Simulation summary

| Compound | Method | Remark | Reaction energy at infinite separation of the adsorbed species [eV] |
|---|---|---|---|
| reaction Mo(CH2CHCH2)Cp(CO)2* + O* → MoCp(CO)2* + CH2CH(CH2)O* on Mo(321) | RPBE//rev-vdW-DF2 | this method puts whole depositions too far uphill | 0.07 |